Calculated properties

Formula, System, Theory, Remark, Result
4H-SiC, "W_C, Wyckoff site 2b, CN = 4 (Si), d_avg = 1.88 Å, elemental reservoirs", r2SCAN with HSE06 band edges, not converged with the cell's size; not checked against measurements, midgap formation energy 9.16 eV; ground-state defect charge for EF − EV = Eg/2 1 e
bare rutile TiO2(110), "etch step HCl(g) → Cl (on 1 Ti) + H (on 1 O) (HCl splitting its H-Cl bond, starting over Ti and O), 1.15 nm² cell", ωB97M-V//r2SCAN+rVV10, not checked against measurements; sensitive to the slab's thickness, reaction energy with the separated reactants as the zero of energy -1.56 eV
Ir(cyclo[CCHCHCHCH])(CH2CHCHCH2) surface species on (211)-oriented iridium, -, RPBE//rev-vdW-DF2, the same calculation in rev-vdW-DF2 missed its lab check, "ΔEf (vs. Ir(s), CH4(g), H2(g)) 9.02 eV"
bond cleavage in isolated SeO2(OH)⁻ giving SeO2⁻ + OH, -, ωB97M-V//ωB97X-D3(BJ), not checked against measurements, D(0 K) 3.03 eV
tetragonal ZrO2 (P42/nmc), "epitaxially strained to the (111) plane of the polar phase at -3% biaxial strain, in its own lowest-energy orientation", r²SCAN, "not checked against measurements; the tetragonal cell is distorted, and is tetragonal only on average", shortest lattice parameter of the pseudocubic cell 5.156 Å; intermediate-length cell edge in the pseudocubic setting 5.173 Å; longest edge of the pseudocubic cell 5.401 Å
"interstitial H in loosely packed, low-density amorphous InGaZnO4 (5.53 g/cm³)", "simulation cell of 168 atoms, sample ID 1", HSE06 (relaxed in HSE06), a learned potential made the glass; not checked against measurements; the RPA puts such levels lower in energy, charge transition level ε(+1/-1) below the CBM using the lowest-energy site of each charge state (-1 state restricted to the hydride) -0.74 eV; EC − ε(+1/-1) with each charge state at its lowest-energy site -0.31 eV
gas-phase dissociation CF3CH2CHF2⁻ (rearranged) → CHF2CHCF3 + H⁻, "parent molecule: 1,1,1,3,3-pentafluoropropane", ωB97M-V//ωB97X-D3(BJ), not checked against measurements; the ion is at best metastable, D(0 K) 3.26 eV
amorphous gallium-zinc oxide (5:1 Ga:Zn), "Ga atom (bonded to 5 O; 3.11 Å from the defect) at an O vacancy holding one H (charge +1; as H on metal; the missing O was bonded to 3 Ga; nearest metals Ga at 2.0 Å, Ga at 2.4 Å, Ga at 2.5 Å, Ga at 3.1 Å and Zn at 3.5 Å)", r²SCAN, such values missed their lab check; a learned potential made the glass, ⁷¹Ga quadrupole coupling C_Q (eQV_zz/h) -20.4 MHz; asymmetry parameter of the nuclear quadrupole interaction 0.64
"thermal ALD of Mo on Mo(110) from MoH2Cp2, then O2", "doses: 10 Pa for 2 s then 100 Pa for 10 s, with 5 s purges", a mean-field microkinetic model on rev-vdW-DF2 (worse than guessing on published processes), "this model missed its lab check; the model has no sink for the precursor's carbon, so any that stays limits growth; saturation is unsure, as dense layers rebuild the surface; self-limited growth, with solid MoO2 favoured", net areal density of Mo atoms added per cycle at 200 °C 1.7 atoms/nm²; net areal density of Mo atoms added per cycle at 300 °C 1.6 atoms/nm²
otherwise H-covered Si(111), "reaction Ge2H6(g) → Ge2H5* + H* (dissociative adsorption) at two neighbouring top atoms (bare Si and bare Si), 1.15 nm² cell", HSE06-D3(BJ)//r2SCAN+rVV10, not checked against measurements, "pre-reaction adsorption energy, negative when bound -0.54 eV; reaction energy with the separated reactants as the zero of energy, to the product -2.95 eV"
the gas-phase dissociative electron attachment e⁻ + TaCl3(NEtMe) → TaCl2(NEtMe)⁻ + Cl, -, PBE0-D3(BJ)//ωB97X-D3(BJ), not checked against measurements; a ground state's spin is unsure, thermochemical threshold at 0 K 3.93 eV
gas-phase reaction AlMe2(NH2) → AlMe(NH2) + Me, -, a collision-limit estimate on r2SCAN-D4//PBE0-D3(BJ), not checked against measurements, "log10(k∞,max/s⁻¹) at 200 °C -17.3; log10(k∞,max/s⁻¹) at 300 °C -11.0; log10(k∞,max/s⁻¹) at 400 °C -6.7"
"In-Ga-Zn oxide (amorphous, 3:1:2 metal atomic ratio)", "O atom (neighbours Zn at 1.93 Å (which has 5 O), In at 2.10 Å (6 O), In at 2.16 Å (5 O), In at 2.21 Å (5 O)), quenched structure 3, no defects, broadening of 1 eV, energy axis shifted so the ZnO peak matches experiment", LAK with a full core hole on r2SCAN geometries, not checked against measurements; a learned potential made the glass, "O K-edge XANES peak height (absolute cross section, peak 1 of 4) 0.89 Mb; O K-edge XANES peak height (absolute cross section, 2nd of 4 peaks) 0.82 Mb; peak absorption cross section σ_peak at the oxygen K edge (3rd peak out of 4) 0.59 Mb; O K-edge absorption cross section at the 4th of 4 peaks 0.47 Mb"
gas-phase abstraction Pt(CH3)2(cod) + CH3 → Pt(CH2)(CH3)(cod) + CH4, "cod: 1,5-cyclooctadiene", PBE0-D3(BJ)//ωB97X-D3(BJ), the same calculation in ωB97M-V missed its lab check on activation energies, ΔH‡(298 K) relative to separated reactants on the doublet surface 27.0 kJ/mol
Al(N(CH3)2)2(Me-amd)* → Al(N(CH3)2)(Me-amd)* + N(CH3)2* on the Al/Rh-terminated RhAl(110) surface, "Me-amd: N,N'-dimethylacetamidinate", rev-vdW-DF2, "this method missed its lab check; the barrier may be far too high, as the path may not begin at the reactant's lowest pose", "forward barrier Ea,fwd, referenced to the adsorbed reactant 0.83 eV; saddle-point energy with respect to the gaseous reactant -1.73 eV"
R-type (parallel) bilayer InSe sliding from the AbbA BccB state to the AbbA CaaC state, "vertical pressure Pz = 8 GPa, site labels in bottom-up order, uppercase anions", optB86b-vdW, the same calculation in r2SCAN+rVV10 missed its lab check; sensitive to the choice of valence shells, "domain wall (DW) width (shear type, Frenkel-Kontorova estimate) 1.40 nm"